- SSb2SeTe [R3m, #160], -2.25% (0001) biaxial strain, out-of-plane dimension fixed: PET-MAD-S 1.6+D3(BJ) (machine-learned potential) lowest zone-centre optic mode frequency (negative when imaginary) 46.00 cm^-1